Simulation summary

Formula  Case  Theory  Remark  Result
α-cristobalite SiO2(101) with 4.9 F per nm²  etch step (*O)SiF3 + H2O(g) → *OH + SiF3(OH)(g) (H2O breaking the last Si-O back bond; once the site has reacted with 2 HF), 1.63 nm² cell  transition-state theory on rev-vdW-DF2//r2SCAN+rVV10  r2SCAN+rVV10 missed its lab check on barriers  log10 of the rate of crossing the barrier in s⁻¹ (from the gas at 1 Torr, per free site, 25 °C) -10.4; log10 of the rate of crossing the barrier in s⁻¹ (from the gas at 1 Torr, per free site, 250 °C) -5.2; log10 of the rate of crossing the barrier in s⁻¹ (from the gas at 1 Torr, per free site, 600 °C) -2.2; log10 of the rate constant of crossing the barrier in s⁻¹ (from the adsorbed state, 25 °C) -7.7; log10 of the rate constant of crossing the barrier in s⁻¹ (from the adsorbed state, 250 °C) 0.7; log10 of the rate constant of crossing the barrier in s⁻¹ (from the adsorbed state, 600 °C) 5.2
otherwise H-covered Si(111)  reaction SiH2Cl2(g) → SiH2Cl* + Cl* (dissociative adsorption) at two neighbouring top atoms (bare Si and bare Si), 1.15 nm² cell  transition-state theory on rev-vdW-DF2//r2SCAN+rVV10  r2SCAN+rVV10 missed its lab check on barriers  log10 of the rate of crossing the barrier in s⁻¹ (from the gas at 1 Torr, per free site, 400 °C) 4.2; log10 of the rate of crossing the barrier in s⁻¹ (from the gas at 1 Torr, per free site, 600 °C) 3.6; log10 of the rate of crossing the barrier in s⁻¹ (from the gas at 1 Torr, per free site, 800 °C) 3.3; log10 of the rate of crossing the barrier in s⁻¹ (from the gas at 1 Torr, per free site, 1000 °C) 3.1
(100)-(2×1) Si0.5Ge0.5 with one H on each dimer atom  etch step (*Si)2(*SiH)GeH + H2O(g) → (*Si)(*SiH)GeH(OH) + *SiH (H2O breaking the Ge-Si back bond), at a site where one Ge atom starts bonded to H at 1.54, Si at 2.40, Si at 2.41, Si at 2.44 Å, 1.22 nm² cell  transition-state theory on r2SCAN+rVV10  this method missed its lab check on barriers; one random arrangement of the alloy  log10 of the rate of crossing the barrier in s⁻¹ (from the gas at 1 Torr, per free site, 25 °C) -23.9; log10 of the rate of crossing the barrier in s⁻¹ (from the gas at 1 Torr, per free site, 250 °C) -12.6; log10 of the rate of crossing the barrier in s⁻¹ (from the gas at 1 Torr, per free site, 600 °C) -6.5; log10 of the rate constant of crossing the barrier in s⁻¹ (from the adsorbed state, 25 °C) -18.0; log10 of the rate constant of crossing the barrier in s⁻¹ (from the adsorbed state, 250 °C) -5.5
H-covered 4H-SiC(11-20)  reaction SiCl2(g) + H* → SiHCl2* (insertion in a surface bond) at a surface Si atom, 1.07 nm² cell  transition-state theory on RPBE//r2SCAN+rVV10  not checked against measurements  log10 of the rate of crossing the barrier in s⁻¹ (from the gas at 1 Torr, per free site, 1100 °C) -2.8; log10 of the rate of crossing the barrier in s⁻¹ (from the gas at 1 Torr, per free site, 1350 °C) -2.1; log10 of the rate of crossing the barrier in s⁻¹ (from the gas at 1 Torr, per free site, 1600 °C) -1.5